valentinite (antimony trioxide) | DD-r2SCANH with spin-orbit coupling | excess of the least direct gap over the band gap by DD-r2SCANH: 0.00 eV
Na2AgAs (space group Cmcm) | DD-r2SCANH with spin-orbit coupling | excess of the least direct gap over the band gap by DD-r2SCANH: 0.00 eV
BiO3RbSr (space group P-3m1) | DD-r2SCANH with spin-orbit coupling | excess of the least direct gap over the band gap by DD-r2SCANH: 0.20 eV
Ruddlesden-Popper strontium orthotitanate | DD-r2SCANH with spin-orbit coupling | excess of the least direct gap over the band gap by DD-r2SCANH: 0.16 eV
HK2NbO4 (space group Pm) | DD-r2SCANH with spin-orbit coupling | excess of the least direct gap over the band gap by DD-r2SCANH: 0.00 eV
CdCs2F4 (space group I4/mmm) | DD-r2SCANH with spin-orbit coupling | excess of the least direct gap over the band gap by DD-r2SCANH: 0.87 eV
BrI2Rb (space group Pnma) | DD-r2SCANH with spin-orbit coupling | excess of the least direct gap over the band gap by DD-r2SCANH: 0.03 eV
F4La2S (space group R-3m) | DD-r2SCANH with spin-orbit coupling | excess of the least direct gap over the band gap by DD-r2SCANH: 0.00 eV